OH-terminated α-cristobalite SiO2(101) with 4.9 single Si-OH groups per nm², band of the Hf-N stretch of N bonded to two C and Hf (mixed with the skeletal bend at N bonded to two C and Hf; the lower in wavenumber of 2 such; one mode per cell) at the reacting site after the step Al-O-H* + Hf(NMe2)4 → Al-O-Hf(NMe2)3* + HNMe2 (earlier: AlMe3 monomer binds at O-H and loses Me as CH4, then H2O replaces the grafted group's Me with OH, releasing CH4 (twice)), lateral cell size 1.6 nm²; r²SCAN+rVV10 (remark: not checked against measurements; the product may have lower forms); infrared intensity per cell for polarization perpendicular to the surface: 11 km/mol
amorphous indium gallium zinc oxide with an atomic ratio of In:Ga:Zn = 1:3:6, Zn atom (neighbours O at 1.93, 2.07 and 2.17 Å; H at 1.59 Å; nearest metal Ga at 2.72 Å; 1.59 Å from the defect) at an O vacancy with one H 2.3 Å away (charge 0; as H on metal; the missing O was bonded to 1 Ga and 2 Zn; the metals nearest to the vacant site are Ga at 1.7 Å, Zn at 1.8 Å, Zn at 2.2 Å, Zn at 2.6 Å and Ga at 3.2 Å); r²SCAN (remark: not checked against measurements; a learned potential made the glass; the isotropic part lacks core polarization; this form is never the stable one in HSE06); isotropic HFCC of ⁶⁷Zn: -27.0 MHz; principal ⁶⁷Zn hyperfine coupling constant of smallest magnitude: -16.2 MHz; ⁶⁷Zn hyperfine principal value (intermediate in magnitude): -28.5 MHz; principal ⁶⁷Zn hyperfine coupling constant of largest magnitude: -36.3 MHz
amorphous indium-zinc oxide (1:1 In:Zn), O atom (bonded to 2 In and 2 Zn; 3.90 Å from the defect) at interstitial H (charge +1; as a hydroxyl; nearest metals Zn at 2.5 Å, Zn at 2.5 Å, In at 2.6 Å, Zn at 2.9 Å and Zn at 2.9 Å); LAK on r²SCAN geometries (remark: such values missed their lab check; a learned potential made the glass); C_Q (e²qQ/h) of ¹⁷O: -1.45 MHz
LiNbO3-type lithium tantalate, Br substituting for O, at the chemical-potential limit giving the lowest formation energy, Δμ(Br) = -1.73 eV, Δμ(O) = -4.2 eV (elemental references); r²SCAN with HSE06 band edges + a polaron self-interaction correction (remark: not checked against measurements); E_f(q = 0, EF = E_VBM): 3.78 eV
HfAu3 (Pmmn), (101)-oriented top face, current lying in the (101) plane and normal to [010], single-crystalline, specularity p = 0, a axis shorter than b; r²SCAN + a Boltzmann size-effect model (remark: not checked against measurements; its bulk resistivity comes from a calculation that missed its lab check); thin-film resistivity at 295 K and 5 nm thickness: 49.7 μΩ·cm; thin-film resistivity at 295 K and 10 nm thickness: 38.7 μΩ·cm; thin-film resistivity at 295 K and 20 nm thickness: 33.1 μΩ·cm
initially bare ZrN(100), after adsorbing 2.4 Br per nm², reaction Br(g) → Br(surface), 0.84 nm² cell; rev-vdW-DF2//r²SCAN+rVV10 (remark: not checked against measurements); average reaction energy from zero to this coverage: -3.97 eV
initially adsorbate-free Al(111) slab with Br added at an areal density of 3.6 nm⁻², recoil ejection of AlBr from the surface, outward normal recoil on the AlBr moiety as a whole, bridging ligands shared with neighbours included, surface coordination 9 Al-Al/1 Br-Al, Al 2.66 Å down from the highest atom, 0.83 nm² surface cell, 0 K, 3.212 eV, one trajectory; r²SCAN molecular dynamics; normal kinetic energy of AlBr at 23.01 fs: 2.92 eV; normal kinetic energy of AlBr at 44.76 fs: 2.55 eV; normal kinetic energy of AlBr at 70.07 fs: 2.05 eV; normal kinetic energy of AlBr at 97.34 fs: 1.43 eV; normal kinetic energy of AlBr at 132.4 fs: 0.81 eV; normal kinetic energy of AlBr at 183.05 fs: 0.34 eV
I atom adsorbed on Ru(0001) precovered with 1.9 methylcyclopentadienyl (MeCp) groups per nm², simulation cell of 1.59 nm² in the surface plane; optB88-vdW//rev-vdW-DF2 (remark: the same calculation in rev-vdW-DF2 missed its lab check on clean surfaces; the clean surface's cell may differ in width); change in adsorption energy relative to the clean surface (positive = weaker binding): 0.01 eV
θ-alumina (C2/m), complex of N substituting for O and N substituting for O, charge -1, spin 1/2, on the O site with 3 Al at a mean 1.79 Å and the O site with 3 Al at a mean 1.79 Å, about C2h symmetry, nucleus: O with 3 Al at 1.78 to 1.87 Å, 2.92 Å from the atom with the most spin, mean of 4 alike; DD-PBE0 on HSE06 geometries (remark: this charge is never the stable one); ¹⁷O A_iso: -2.05 MHz; ¹⁷O anisotropic HFCC A_aniso (A∥ = A_iso + 2A_aniso): -1.10 MHz; electric quadrupole interaction constant eQV_zz/h of O-17: 3.00 MHz; net spin within the atom's Voronoi cell: 0.005 electrons
Si3H8* → SiH3SiHSiH3* + H* elementary reaction on Si-terminated PtSi ((011) facet, axes b < a < c) with an Cl precoverage of 6.3 per nm², simulation cell of 1.58 nm² in the surface plane; harmonic transition-state theory on optB88-vdW//rev-vdW-DF2 (remark: the same calculation in rev-vdW-DF2 missed its lab check on clean surfaces' barriers; the surface itself rearranges); base-10 logarithm of the forward reaction rate constant in s⁻¹ at 200 °C: 1.5; base-10 logarithm of the forward reaction rate constant in s⁻¹ at 300 °C: 3.0; base-10 logarithm of the forward reaction rate constant in s⁻¹ at 400 °C: 4.1; log10(k_rev/s⁻¹) at 300 °C, per site at unit coverages: 7.8; common logarithm of the reaction probability per surface collision from the gas phase at 300 °C, layer blocking not included: -9.3
NH2/NH-terminated β-Si3N4(0001) (6.0 NH2 nm⁻², 6.0 NH nm⁻²), band of the wag of NH2 bonded to Hf and Si (mixed with the skeletal bend at Si bonded to four N; the lower in wavenumber of 2 such; one mode per cell) at the reacting site before the step N-H* + N-Hf(NH2)3* → (N)2Hf(NH2)2* + NH3 (earlier: HfCl4 binds at N-H and loses Cl as HCl, then NH3 replaces the grafted group's Cl with NH2, releasing HCl (three times)), lateral cell size 1.5 nm²; GGA-PBEsol (remark: such values missed their lab check in r2SCAN+rVV10; less sure, as it couples to atoms that were held); harmonic normal-mode frequency: 757 1/cm
exchange reaction MoOCl4(g) + In(CH3)3(g) → MoO(CH3)Cl3(g) + In(CH3)2Cl(g); transition-state theory with Eckart tunneling on r²SCAN-D4//ωB97X-D3(BJ) (remark: not checked against measurements; part of the path wasn't followed, so the barrier may be higher; overstated, as the saddle lies below the reactants); decadic logarithm of the reaction rate constant in cm³ per molecule per second at 100 °C in the high-pressure limit: -14.5; decadic logarithm of the reaction rate constant in cm³ per molecule per second at 200 °C in the high-pressure limit: -14.8; decadic logarithm of the reaction rate constant in cm³ per molecule per second at 300 °C in the high-pressure limit: -15.0; decadic logarithm of the reaction rate constant in cm³ per molecule per second at 400 °C in the high-pressure limit: -15.1